Relaxed structures from a DFT study of Cu on Zn's site at the S core of the 30° Shockley partial in ZnS (F-43m)

They can include metastable forms and reference structures, such as a clean host or a free molecule. Learned potentials proposed many of the starting structures, and made any amorphous part.

The defect in the dipole's cell (CuS288Zn287, charge +1, net moment 2 μB), relaxed in r2SCAN:
576
Lattice="20.4859 -18.6917 0.9476 19.2474 18.6917 -1.1336 0 0 15.2456" pbc="T T T"
Zn 12.669 9.672 -0.469
Zn 25.902 9.769 -0.523
S 12.695 12.031 -0.465
S 25.905 12.084 -0.48
S 21.549 5.834 -0.367
Zn 17.081 6.551 -0.371
Zn 23.728 6.639 -0.424
S 17.09 8.898 -0.403
S 23.714 8.96 -0.441
Zn 19.29 9.695 -0.396
S 19.314 12.034 -0.376
Zn 14.914 12.791 -0.391
Zn 21.515 12.837 -0.401
Zn 21.609 3.508 -0.282
S 21.558 15.17 -0.336
Zn 17.184 15.931 -0.302
S 24.027 -0.4 -0.077
Zn 19.639 0.387 -0.086
Zn 26.155 0.442 -0.107
Cu 12.972 0.25 -0.027
S 22.011 -3.501 0.094
Zn 17.585 -2.742 0.109
Zn 24.203 -2.738 0.113
S 15.419 -3.545 0.203
S 28.754 -3.443 0.217
Zn 15.459 -5.86 0.269
Zn 28.74 -5.829 0.302
S 13.281 -6.676 0.397
Zn 11.075 -2.776 0.487
Zn 30.995 -2.78 0.539
Zn 8.863 -5.835 0.566
S 35.447 -3.552 0.626
S 8.864 -3.52 0.646
Zn 4.515 -2.71 0.748
S 31.183 -0.403 0.81
S 37.78 -0.418 0.756
Zn 8.96 0.412 0.84
Zn 35.611 0.378 0.803
S 11.065 -0.498 0.873
S 4.596 -0.375 0.854
Zn 2.425 0.41 0.912
S 35.747 2.707 0.987
Zn 4.819 3.527 1.082
Zn 31.469 3.598 1.116
S 9.273 2.722 1.153
S 31.445 5.892 1.188
Zn 7.108 6.614 1.227
Zn 29.257 0.626 1.316
S 29.253 2.871 1.348
Zn 11.559 3.343 1.389
S 11.552 5.733 1.384
Zn 27.016 6.686 1.357
S 13.773 8.886 1.442
S 27.007 8.989 1.372
Zn 24.808 12.864 1.435
S 18.227 5.806 1.54
S 24.848 5.857 1.479
Zn 13.757 6.527 1.476
Zn 20.418 6.599 1.535
S 20.406 8.931 1.508
Zn 15.98 9.669 1.498
Zn 22.6 9.732 1.47
S 16.008 12.017 1.514
S 22.61 12.059 1.497
Zn 18.217 12.808 1.533
S 16.092 2.677 1.576
S 22.732 2.718 1.632
Zn 18.279 3.471 1.617
Zn 24.882 3.543 1.555
S 18.265 15.148 1.598
Zn 20.475 15.956 1.578
S 14.189 -0.49 1.845
S 20.743 -0.402 1.837
S 27.325 -0.384 1.828
Zn 16.327 0.352 1.798
Zn 22.903 0.396 1.816
S 23.08 -15.946 2.021
S 18.702 -3.515 2.025
S 25.359 -3.485 2.038
Zn 20.882 -2.733 1.992
Zn 18.708 -15.177 2.06
S 18.762 -12.847 2.134
S 25.369 -12.823 2.105
Zn 20.969 -12.054 2.099
S 20.987 -9.718 2.126
Zn 23.191 -8.942 2.122
S 23.187 -6.599 2.093
Zn 18.754 -5.843 2.105
Zn 25.39 -5.839 2.124
Zn 14.307 -2.79 2.118
Zn 27.568 -2.752 2.085
Zn 14.413 -12.053 2.222
S 27.618 -9.722 2.18
Zn 16.59 -8.951 2.183
S 16.566 -6.631 2.177
S 29.852 -6.611 2.225
S 14.395 -9.745 2.271
Zn 29.838 -8.981 2.27
Zn 12.174 -5.94 2.317
S 12.166 -3.653 2.338
Zn 9.966 -8.947 2.401
Zn 32.078 -5.889 2.384
S 32.117 -3.525 2.447
S 9.953 -6.641 2.454
Zn 34.358 -2.778 2.534
S 5.585 -3.506 2.64
Zn 7.79 -2.701 2.569
S 7.821 -0.378 2.712
S 34.489 -0.429 2.699
Zn 32.359 0.423 2.739
Zn 38.882 0.389 2.672
S 1.323 -0.396 2.809
Zn 5.677 0.421 2.779
Zn 34.699 3.518 2.904
S 32.483 2.733 3.006
S 5.915 2.753 2.988
Zn 8.17 3.476 3.065
S 8.21 5.829 3.138
Zn 30.346 6.672 3.109
S 10.456 8.91 3.238
Zn 28.116 3.637 3.267
S 28.138 5.924 3.252
Zn 10.447 6.539 3.274
Zn 12.669 9.669 3.34
Zn 25.896 9.758 3.289
S 12.694 12.028 3.345
S 25.894 12.07 3.329
S 12.754 2.641 3.357
S 14.901 5.788 3.396
S 21.545 5.829 3.443
Zn 17.101 6.57 3.44
Zn 23.725 6.634 3.387
S 17.096 8.911 3.408
S 23.708 8.954 3.37
Zn 19.297 9.701 3.415
S 19.315 12.038 3.435
Zn 14.913 12.79 3.42
Zn 21.516 12.838 3.41
S 19.427 2.709 3.539
S 26.004 2.746 3.466
Zn 14.95 3.443 3.464
Zn 21.602 3.503 3.527
S 21.554 15.17 3.474
Zn 17.184 15.93 3.511
S 17.439 -0.41 3.739
S 24.026 -0.401 3.739
Zn 13.084 0.332 3.734
Zn 19.605 0.383 3.719
Zn 26.154 0.441 3.707
Zn 21.991 -15.166 3.931
S 22.011 -3.502 3.912
Zn 17.579 -2.735 3.922
Zn 24.203 -2.739 3.927
S 11.002 -0.585 3.877
S 19.779 -15.968 3.96
S 22.059 -12.83 4.002
Zn 17.682 -12.058 4.049
Zn 24.272 -12.05 4.011
S 24.301 -9.705 4.03
Zn 19.883 -8.946 4.035
S 19.866 -6.613 4.015
S 26.526 -6.585 4.04
Zn 22.061 -5.84 3.994
S 15.414 -3.541 4.03
S 28.754 -3.443 4.028
S 15.478 -12.854 4.12
S 17.684 -9.732 4.086
Zn 26.514 -8.944 4.077
Zn 15.455 -5.86 4.089
Zn 28.74 -5.83 4.113
Zn 13.293 -8.982 4.191
S 13.278 -6.679 4.22
Zn 11.056 -2.838 4.237
S 11.078 -9.717 4.293
Zn 8.851 -5.856 4.374
S 35.447 -3.553 4.438
S 8.842 -3.548 4.448
Zn 30.995 -2.78 4.35
Zn 4.511 -2.713 4.559
S 31.184 -0.402 4.622
S 37.78 -0.419 4.572
Zn 9.037 0.358 4.644
Zn 35.611 0.377 4.617
S 4.578 -0.379 4.67
Zn 2.413 0.411 4.727
S 35.747 2.707 4.8
Zn 4.817 3.528 4.893
Zn 31.47 3.601 4.928
S 9.315 2.685 4.967
S 31.445 5.895 5.001
Zn 7.11 6.613 5.036
Zn 29.258 0.627 5.129
S 29.254 2.872 5.16
Zn 11.578 3.37 5.225
S 11.558 5.75 5.198
Zn 27.016 6.686 5.169
S 27.009 8.99 5.184
Zn 24.809 12.865 5.246
S 24.848 5.857 5.29
Zn 13.765 6.54 5.29
Zn 20.427 6.604 5.348
S 13.776 8.897 5.255
S 20.41 8.935 5.32
Zn 15.984 9.676 5.31
Zn 22.603 9.734 5.282
S 16.011 12.022 5.326
S 22.611 12.061 5.308
Zn 18.22 12.811 5.345
S 16.112 2.7 5.399
S 22.728 2.718 5.442
Zn 18.298 3.483 5.434
Zn 24.879 3.542 5.366
S 18.236 5.817 5.353
S 18.268 15.15 5.41
Zn 20.479 15.957 5.392
S 20.724 -0.4 5.644
S 27.327 -0.384 5.64
Zn 16.326 0.373 5.635
Zn 22.889 0.395 5.624
S 14.174 -0.418 5.694
S 23.078 -15.945 5.832
S 18.691 -3.508 5.84
Zn 20.874 -2.73 5.805
Zn 18.707 -15.177 5.874
S 18.763 -12.847 5.948
S 25.369 -12.822 5.916
Zn 20.969 -12.054 5.913
S 20.988 -9.719 5.938
Zn 23.192 -8.942 5.934
S 23.188 -6.599 5.905
Zn 18.749 -5.837 5.919
Zn 25.391 -5.838 5.936
S 25.36 -3.484 5.85
Zn 27.569 -2.752 5.897
Zn 14.277 -2.738 5.915
Zn 14.411 -12.045 6.039
S 27.62 -9.723 5.989
Zn 16.588 -8.944 5.999
S 16.561 -6.623 5.998
S 29.853 -6.611 6.035
S 14.392 -9.735 6.094
Zn 29.839 -8.983 6.078
Zn 12.166 -5.892 6.123
S 12.139 -3.597 6.129
Zn 9.968 -8.941 6.211
Zn 32.079 -5.889 6.194
S 9.955 -6.635 6.263
S 32.117 -3.525 6.258
Zn 34.358 -2.778 6.346
S 5.587 -3.506 6.448
Zn 7.795 -2.701 6.375
S 7.843 -0.38 6.497
S 34.489 -0.429 6.512
Zn 38.886 0.388 6.488
S 1.329 -0.395 6.631
Zn 5.7 0.417 6.569
Zn 32.359 0.425 6.551
Zn 34.699 3.521 6.717
S 32.483 2.735 6.818
S 5.926 2.751 6.791
Zn 8.184 3.468 6.86
S 8.215 5.826 6.942
Zn 30.348 6.681 6.921
S 10.456 8.919 7.049
Zn 28.116 3.641 7.078
S 28.14 5.928 7.064
Zn 10.445 6.551 7.085
Zn 25.899 9.761 7.1
S 25.896 12.074 7.14
S 12.761 2.673 7.183
S 14.907 5.803 7.21
Zn 23.728 6.636 7.199
S 17.101 8.919 7.22
S 23.712 8.956 7.182
Zn 12.671 9.675 7.153
Zn 19.301 9.707 7.227
S 12.696 12.033 7.157
S 19.319 12.043 7.247
Zn 14.915 12.794 7.232
Zn 21.521 12.842 7.221
S 26.005 2.748 7.277
Zn 14.956 3.459 7.282
Zn 21.607 3.505 7.341
S 21.549 5.832 7.257
Zn 17.108 6.579 7.253
S 21.564 15.174 7.287
Zn 17.187 15.931 7.323
S 19.433 2.712 7.356
S 24.023 -0.399 7.545
Zn 19.601 0.386 7.537
Zn 26.152 0.443 7.515
S 10.966 -0.543 7.616
S 17.431 -0.4 7.566
Zn 13.017 0.357 7.591
Zn 21.993 -15.168 7.743
S 22.009 -3.5 7.721
Zn 17.561 -2.727 7.736
Zn 24.201 -2.737 7.737
S 19.781 -15.969 7.771
S 22.061 -12.831 7.813
Zn 24.274 -12.05 7.822
S 24.303 -9.706 7.841
Zn 19.884 -8.944 7.846
S 19.866 -6.611 7.825
Zn 22.061 -5.838 7.805
S 15.384 -3.509 7.837
S 28.755 -3.443 7.839
S 15.479 -12.851 7.933
Zn 17.683 -12.055 7.862
S 17.685 -9.728 7.899
Zn 26.516 -8.942 7.885
S 26.527 -6.585 7.851
Zn 15.441 -5.83 7.901
Zn 28.742 -5.83 7.923
Zn 13.286 -8.944 8.005
S 13.259 -6.634 8.038
Zn 11.032 -2.749 8.049
S 11.079 -9.707 8.106
Zn 8.852 -5.849 8.182
S 35.449 -3.55 8.25
Zn 30.995 -2.78 8.161
S 8.841 -3.545 8.257
Zn 4.523 -2.709 8.369
S 31.182 -0.401 8.433
S 37.782 -0.418 8.386
Zn 9.08 0.38 8.44
Zn 35.613 0.377 8.429
S 4.616 -0.374 8.482
Zn 2.442 0.408 8.54
S 35.749 2.706 8.61
Zn 4.826 3.524 8.697
Zn 31.47 3.605 8.739
S 9.308 2.709 8.78
S 31.446 5.9 8.812
Zn 7.111 6.617 8.837
Zn 29.257 0.63 8.938
S 29.254 2.875 8.971
Zn 11.566 3.394 9.036
S 11.556 5.77 9.012
Zn 27.019 6.692 8.981
S 27.013 8.997 8.996
S 24.851 5.86 9.102
Zn 13.766 6.547 9.104
S 13.777 8.903 9.067
S 20.413 8.938 9.132
Zn 15.986 9.68 9.123
Zn 22.606 9.738 9.093
S 16.013 12.026 9.138
S 22.617 12.065 9.12
Zn 24.815 12.87 9.058
S 16.109 2.705 9.214
Zn 18.297 3.484 9.25
Zn 24.882 3.546 9.178
S 18.237 5.819 9.166
Zn 20.428 6.607 9.16
Zn 18.223 12.813 9.157
S 18.273 15.153 9.222
Zn 20.486 15.958 9.203
S 22.732 2.72 9.256
S 27.326 -0.382 9.448
Zn 22.895 0.397 9.434
S 14.136 -0.401 9.547
S 20.732 -0.4 9.451
Zn 16.301 0.378 9.462
S 23.086 -15.947 9.641
S 18.687 -3.507 9.645
Zn 20.872 -2.73 9.614
Zn 18.71 -15.179 9.685
S 25.373 -12.824 9.725
Zn 20.971 -12.055 9.724
S 20.99 -9.719 9.748
Zn 23.194 -8.942 9.745
S 23.19 -6.599 9.715
Zn 18.747 -5.835 9.727
Zn 25.393 -5.838 9.746
S 25.361 -3.484 9.66
Zn 27.569 -2.751 9.707
Zn 14.261 -2.719 9.741
S 18.765 -12.848 9.757
Zn 14.41 -12.034 9.847
S 27.62 -9.72 9.797
Zn 16.586 -8.933 9.808
S 16.555 -6.61 9.803
S 29.854 -6.608 9.847
S 14.39 -9.723 9.898
Zn 29.839 -8.979 9.89
Zn 12.148 -5.835 9.948
Zn 9.97 -8.929 10.025
Zn 32.08 -5.888 10.007
S 12.1 -3.527 9.965
S 9.953 -6.622 10.077
S 32.117 -3.524 10.07
Zn 34.359 -2.777 10.158
Zn 7.811 -2.709 10.185
S 5.598 -3.498 10.262
S 7.914 -0.38 10.311
S 34.488 -0.428 10.322
Zn 38.895 0.387 10.298
S 1.34 -0.394 10.439
Zn 5.749 0.415 10.384
Zn 32.358 0.425 10.361
Zn 34.699 3.52 10.525
S 32.484 2.735 10.627
S 5.928 2.751 10.601
Zn 8.172 3.498 10.663
Zn 30.349 6.686 10.733
S 8.21 5.847 10.751
Zn 28.117 3.644 10.889
S 28.142 5.931 10.875
Zn 10.444 6.558 10.902
S 10.456 8.925 10.863
Zn 25.901 9.766 10.912
S 12.737 2.672 10.989
S 14.902 5.797 11.022
Zn 23.729 6.639 11.011
S 17.1 8.917 11.031
S 23.713 8.96 10.994
Zn 12.672 9.676 10.967
Zn 19.3 9.706 11.038
S 12.696 12.034 10.97
S 25.9 12.079 10.954
Zn 14.916 12.793 11.044
Zn 21.523 12.843 11.033
S 26.007 2.75 11.088
Zn 14.941 3.45 11.095
S 21.55 5.834 11.069
Zn 17.103 6.575 11.064
S 19.321 12.043 11.059
S 21.569 15.176 11.099
Zn 17.187 15.931 11.133
S 19.435 2.714 11.17
Zn 21.608 3.508 11.153
Zn 19.614 0.388 11.343
Zn 26.155 0.444 11.326
S 17.45 -0.403 11.366
S 24.027 -0.399 11.355
Zn 12.987 0.362 11.437
S 22.012 -3.501 11.528
Zn 17.562 -2.728 11.544
Zn 24.203 -2.737 11.547
S 19.786 -15.969 11.582
Zn 21.998 -15.169 11.552
S 22.064 -12.832 11.624
Zn 24.277 -12.052 11.632
S 19.868 -6.613 11.63
Zn 22.063 -5.839 11.614
S 15.48 -12.852 11.737
Zn 17.684 -12.057 11.669
S 17.687 -9.73 11.701
S 24.304 -9.707 11.653
Zn 19.886 -8.945 11.654
Zn 26.516 -8.943 11.696
S 26.527 -6.585 11.662
Zn 15.441 -5.822 11.712
Zn 28.741 -5.829 11.736
S 15.381 -3.499 11.651
S 28.755 -3.442 11.65
Zn 13.286 -8.936 11.811
S 13.258 -6.624 11.839
S 11.08 -9.702 11.918
Zn 11.036 -2.731 11.911
Zn 8.856 -5.842 12
Zn 30.995 -2.779 11.973
S 35.449 -3.55 12.061
S 8.849 -3.536 12.079
Zn 4.529 -2.707 12.183
S 31.183 -0.401 12.244
S 37.782 -0.418 12.192
Zn 9.031 0.408 12.24
Zn 35.613 0.378 12.238
S 11.079 -0.508 12.263
S 4.634 -0.371 12.289
Zn 2.454 0.407 12.348
S 35.749 2.707 12.42
Zn 4.826 3.523 12.509
Zn 31.47 3.602 12.549
S 9.274 2.731 12.581
S 31.446 5.897 12.621
Zn 29.257 0.629 12.749
Zn 7.109 6.621 12.653
S 29.254 2.874 12.782
S 11.549 5.758 12.824
Zn 27.019 6.693 12.792
S 27.013 8.998 12.808
Zn 11.541 3.376 12.852
S 24.851 5.861 12.914
Zn 13.758 6.534 12.917
S 13.775 8.893 12.88
S 20.411 8.937 12.944
Zn 15.982 9.673 12.935
Zn 22.604 9.738 12.905
S 16.011 12.02 12.95
S 22.617 12.065 12.933
Zn 24.814 12.871 12.871
S 16.109 2.7 13.023
Zn 24.884 3.547 12.989
S 18.233 5.818 12.977
Zn 20.424 6.606 12.972
Zn 18.22 12.81 12.968
S 18.27 15.15 13.032
Zn 20.482 15.957 13.012
S 22.734 2.72 13.067
Zn 18.293 3.486 13.061
Zn 22.901 0.397 13.244
S 20.741 -0.401 13.26
S 27.326 -0.383 13.26
Zn 16.362 0.375 13.274
S 18.696 -3.513 13.448
Zn 20.877 -2.731 13.422
S 14.218 -0.379 13.405
S 23.088 -15.948 13.453
Zn 18.711 -15.178 13.494
S 25.372 -12.826 13.537
Zn 20.971 -12.055 13.533
S 23.189 -6.599 13.526
Zn 18.752 -5.841 13.534
S 25.36 -3.484 13.471
Zn 27.569 -2.751 13.519
S 18.765 -12.848 13.567
S 20.989 -9.719 13.559
S 27.619 -9.717 13.611
Zn 16.59 -8.946 13.612
Zn 23.194 -8.942 13.556
S 16.564 -6.625 13.599
Zn 25.392 -5.839 13.558
Zn 14.286 -2.697 13.576
Zn 14.412 -12.044 13.652
S 14.393 -9.734 13.696
Zn 29.838 -8.978 13.705
S 29.852 -6.608 13.659
Zn 9.971 -8.929 13.838
Zn 12.167 -5.862 13.773
Zn 32.079 -5.887 13.818
S 12.141 -3.563 13.807
S 9.96 -6.621 13.892
S 32.117 -3.524 13.881
Zn 34.359 -2.777 13.969
Zn 7.809 -2.698 14.003
S 5.6 -3.496 14.079
S 7.89 -0.369 14.146
S 34.489 -0.428 14.132
Zn 38.891 0.388 14.104
S 1.335 -0.395 14.24
Zn 5.725 0.417 14.217
Zn 32.358 0.424 14.172
Zn 34.699 3.518 14.335
S 32.483 2.733 14.438
S 5.918 2.753 14.42
Zn 8.161 3.499 14.48
Zn 30.347 6.674 14.543
S 8.207 5.846 14.568
Zn 28.117 3.639 14.7
S 28.139 5.926 14.686
Zn 10.444 6.55 14.714
S 10.455 8.919 14.676
S 12.684 2.557 14.77
S 14.881 5.75 14.831
S 26.006 2.747 14.9
Zn 14.882 3.384 14.891
S 19.436 2.711 14.978
S 17.485 -0.416 15.182
S 19.784 -15.968 15.393
Zn 21.997 -15.168 15.363
S 22.062 -12.831 15.435
Zn 24.275 -12.052 15.443
S 19.867 -6.614 15.443
Zn 22.062 -5.839 15.426
S 15.479 -12.854 15.548
Zn 17.683 -12.058 15.48
S 17.685 -9.732 15.513
S 24.302 -9.707 15.465
Zn 19.884 -8.946 15.466
Zn 26.515 -8.944 15.511
S 26.526 -6.585 15.475
Zn 13.294 -8.979 15.617
S 11.079 -9.715 15.727
